Computed values

[HSE] Sn₃GeO₈ in Immm: computed min. direct gap = 2.895 eV